| Compound | Space group | Functional | Reflectivity at 450 nm [%] | Reflectivity at 550 nm [%] | Reflectivity at 633 nm [%] | Reflectivity at 650 nm [%] |
|---|---|---|---|---|---|---|
| Pd6CuZn | P4/mmm | r2SCAN meta-GGA | 64 | 64 | 67 | 67 |
| Pd3 Te4 V1 | R3m | r²SCAN+rVV10 | 42 | 41 | 43 | 43 |
| Nb5Pt3 | Cmmm | r2SCAN meta-GGA | 57 | 60 | 62 | 63 |
| Mg1 Pd2 Zr2 | P4/mbm | r2SCAN meta-GGA | 55 | 55 | 54 | 54 |
| Te1 Ti3 | Pm-3m | r2SCAN meta-GGA | 50 | 57 | 57 | 58 |
| Ba1 Pd1 Sr1 | P3m1 | r²SCAN+rVV10 | 43 | 45 | 45 | 46 |
| rutile rhodium(IV) oxide | - | r2SCAN meta-GGA | 37 | 26 | 22 | 23 |
| Ag2 Al1 Sr1 | P63/mmc | r2SCAN meta-GGA | 62 | 59 | 58 | 59 |
| rock-salt HfN | Fm-3m | r2SCAN meta-GGA | 86 | 94 | 96 | 96 |
| Ca2 In1 Pd4 Sn3 | P-4m2 | r2SCAN meta-GGA | 48 | 71 | 71 | 70 |
| NiCu2 | Cmcm | r2SCAN meta-GGA | 59 | 63 | 63 | 64 |
| SrRhBi3 | Pmn21 | r²SCAN+rVV10 | 50 | 51 | 52 | 52 |
| SrAg3Ga2 | C2/m | r2SCAN meta-GGA | 60 | 74 | 77 | 77 |
| Be2 Nb3 | P4/mbm | r2SCAN meta-GGA | 50 | 52 | 53 | 54 |
| Ca1 Y1 Zn4 | Immm | r2SCAN meta-GGA | 51 | 67 | 71 | 73 |
| Ga5 Zn7 | C2/m | r2SCAN meta-GGA | 88 | 86 | 84 | 83 |
| Al6 Ga12 Sn1 | R-3m | r2SCAN meta-GGA | 85 | 85 | 85 | 85 |
| Y2NiPdGa4 | Amm2 | r2SCAN meta-GGA | 48 | 52 | 56 | 56 |
| ordered V2In0.5Al0.5 | P4/mmm | r2SCAN meta-GGA | 54 | 54 | 52 | 51 |
| D023 HfAl3 | I4/mmm | r2SCAN meta-GGA | 57 | 59 | 61 | 61 |
| Bi3 Sb1 Se2 Y6 | C2/m | r²SCAN+rVV10 | 39 | 35 | 35 | 34 |
| Ti2Pd2Zn | P4/mbm | r2SCAN meta-GGA | 55 | 62 | 61 | 61 |
| Au1 Pd4 Sc1 | Cmmm | r2SCAN meta-GGA | 57 | 57 | 54 | 53 |
| Co1 Fe1 Hf1 Sc1 | F-43m | r2SCAN meta-GGA | 49 | 48 | 53 | 54 |